Computed values

| crystal | space group | system | functional | remark | result |
|---|---|---|---|---|---|
| Ti2In5(100) surface | P4/mbm | thickness t = 9.9 Å | HSEsol | - | near-Fermi-level density of states (DOS, window half-width ≈ 0.2 eV) 0.591 states/eV per atom |
| Nb4VMn5(110) surface | P4/mmm | thickness t = 6.3 Å | r2SCAN+rVV10 | doubtful | calculated bandgap 0.0 eV |
| CsMg4Bi3 | P4/mmm | neutral O in an interstitial position, 32 atoms per supercell | r2SCAN | - | maximum host-atom displacement Δr_max 0.816 Å |
| Sb2S2Te | R-3m | 2D sheet, 2L | r2SCAN+D3(BJ) | - | EA 4.8 eV |
| tetragonal SrRuO3 | I4/mcm | Ir atom occupying a Ru lattice site, 1/8 substitution | r2SCAN | - | lattice parameter a 5.520 Å; c 7.974 Å; mean dopant-site bond length (CN = 6) 2.007 Å; per-atom volume change ΔV/V0 0.167 % |
| GeAs2 | Pbam | 2D sheet, 1 ML | r2SCAN+D3(BJ)-ATM | - | EA 3.9 eV |
| ε-InSe | P-6m2 | Y substituting for In (site 2 of 2), 1 in 16 | vdW-DF2 | - | ΔE_sub -1.9 eV |
| Ta5Mo(010) surface | Cmmm | thickness t = 13.8 Å | PBEsol | - | work function Φ 4.9 eV |